crystal; space group; system; functional; remark; result
M'-LuTaO4; P2/c; -; DFT-LDA; -; formation enthalpy -3.60 eV/atom
rhombohedral K3ScCl6; R-3; uniaxially strained by +0.8% along [0001]; revTPSS; -; computed minimum direct band gap 4.502 eV
trigonal HfNb3Mo2N6; P3m1; -; DFT-LDA; -; formation enthalpy -1.25 eV/atom
rhombohedral CoSnCl6; R-3; -; DFT (PBEsol); -; "modulus of rigidity (Hill average) 21.77 GPa; E_VRH 52.73 GPa; stiffness matrix element C11 50.00 GPa; stiffness matrix element C12 9.41 GPa; stiffness matrix element C13 23.38 GPa; stiffness matrix element C33 74.36 GPa"
rhombohedral InAl4AsSb4; R3m; in the GaAl4AsSb4 lattice; DFT (PBEsol); -; computed band gap 0.56 eV
rhombohedral Mg2AlBiO6; R3; -; DFT (r2SCAN); -; static dielectric constant ε_0 11.9
orthorhombic HfTi2Re; Immm; -; LAK; -; "N(E) within ~0.2 eV of E_F 0.744 states/eV per atom; avg. Fermi velocity v_F 2.964 10⁵ m/s"
KScGeBr3Cl3; P1; -; DFT (r2SCAN); -; "density ρ 2.925 g/cm^3; average nearest-neighbour interatomic distance 2.631 Å; cell length a 6.894 Å; length of lattice vector b 6.896 Å; mean bond length between the K site and its 6 nearest neighbours 3.226 Å"
orthorhombic TaAlRu3; Cmcm; -; DFT (PBEsol); -; N(E) within ~0.2 eV of E_F 0.649 states/eV per atom
rhombohedral Mg2Cu3Bi; R-3m; -; r2SCAN+D3(BJ)-ATM; -; formation enthalpy 0.04 eV/atom
rhombohedral Ti2NSb; R3m; -; HSE12; -; computed band gap 0.00 eV
cubic ordered TaW0.5Mo0.5; Fm-3m; -; DFT (PBEsol); -; "N(E) within ~0.2 eV of E_F 0.664 states/eV per atom; avg. Fermi velocity v_F 7.175 10⁵ m/s"
trigonal Mg3Cu3S4Te2; P3m1; at a pressure of 1 GPa; DFT (r2SCAN); -; "cell length a 3.879 Å; unit-cell parameter c 20.35 Å; density ρ 4.051 g/cm^3; average nearest-neighbour interatomic distance 2.379 Å; minimum distance from S to its nearest neighbors 2.254 Å; maximum first-shell bond length around sulfur 2.378 Å"
tetragonal HfSc2Au; P4/mmm; -; PET-OMat-S (machine-learned potential); -; formation enthalpy -0.38 eV/atom
trigonal InAuNiSn; P3m1; (11-20) plane strained biaxially by +1.5%; hybrid DFT (HSE06); -; atomic volume 19.8 A^3/atom
Hg3ZnTe4; Pm; -1.2% uniaxial strain along [100]; Stillinger-Weber (force field); without LO-TO splitting; highest optical phonon frequency at Γ 256 cm⁻¹